Simulation summary

tetragonal Ag2Cu2TiSe4 [I-42m]
functional: DFT-r2SCAN
calculated Eg^dir: 1.631 eV

cubic Mg3NBi [Pm-3m], at 20 GPa
functional: r²SCAN50
calculated Eg^dir: 3.917 eV

monoclinic AlSiTe3 [C2/m], on the lattice of InSiTe3
functional: DFT-HSE06
calculated Eg^dir: 1.819 eV

tetragonal K2HgSiSe4 [I-42m], +2.4% uniaxial strain along [001]
functional: DFT-r2SCAN
calculated Eg^dir: 2.156 eV

Li4AgCl5 [R3m], +1% uniaxial strain along [1-100]
functional: GW (G0W0 from PBEsol)
calculated Eg^dir: 4.916 eV

SrCaI2Br2 [P-1]
functional: DFT-HSE06
calculated Eg^dir: 4.426 eV

Pt2SSe [P-4m2], -3% uniaxial strain along [110]
functional: DFT-HSE06
calculated Eg^dir: 1.449 eV
total energy per atom referenced to zero strain: 2.277 meV/atom
σ (uniaxial, tension positive): -1.167 GPa

trigonal ZrPtS2Se2 [P3m1], on the lattice of TiPtS2Se2
functional: GW (G0W0 from r²SCAN)
calculated Eg^dir: 1.482 eV

GeC [R-3m], +3% biaxial strain in the (10-10) plane
functional: GFN1-xTB (tight binding)
calculated Eg^dir: 0.548 eV

rhombohedral AuGeAs [R3m]
functional: PBE0
calculated Eg^dir: 2.493 eV

monoclinic Pb6SSe5 [C2/m], +0.5% biaxial strain in the (100) plane
functional: DFT-HSE06
calculated Eg^dir: 0.823 eV
total energy per atom referenced to zero strain: 0.345 meV/atom
mean biaxial stress (tension positive): 0.380 GPa

trigonal ordered CsLaS0.5Se1.5 [P3m1], +1.5% biaxial strain in the (0001) plane, other dimensions held
functional: HSE12
calculated Eg^dir: 3.734 eV

orthorhombic Sc2AlN3 [Immm], at 6 GPa
functional: DFT-PBEsol
calculated Eg^dir: 1.480 eV

rhombohedral MgLa2ZrO6 [R-3], on the lattice of MgLa2TiO6
functional: SOGGA
calculated Eg^dir: 4.464 eV

trigonal Zr2SnS3Se3 [P3m1]
functional: DD-RSH-CAM+SOC
calculated Eg^dir: 1.551 eV

orthorhombic perovskite YScO3
functional: r²SCAN+D3(BJ)
calculated Eg^dir: 5.077 eV

rhombohedral AgGaSe2 [R-3m]
functional: HSE03
calculated Eg^dir: 0.996 eV
experiment: AgGaSe2 (I-42d): band gap = 1.83 eV

rhombohedral CaAl2As2 [R-3m], on the lattice of CaIn2As2
functional: DFT-HSE06
calculated Eg^dir: 0.627 eV

tetragonal ordered BaS0.5Se0.5 [P4/mmm]
functional: DFT-PBEsol
calculated Eg^dir: 1.901 eV

orthorhombic ordered Ga0.4Al0.6As0.6Sb0.4 [Imm2], +3% biaxial strain in the (001) plane, other dimensions held
functional: DSH
calculated Eg^dir: 1.286 eV

Tl3TeBr [C2/m], +3% biaxial strain in the (100) plane, other dimensions held
functional: HSEsol
calculated Eg^dir: 1.112 eV

orthorhombic ordered Cd0.5Zn0.5Se0.5Te0.5 [I2_12_12_1], at 2 GPa
functional: DD-r²SCANH
calculated Eg^dir: 1.962 eV

NaAg2Cl3 [I4/mmm]
functional: HSEsol
calculated Eg^dir: 4.333 eV

monoclinic Al2Ge2O7 [C2/m]
functional: DFT-r2SCAN
calculated Eg^dir: 4.622 eV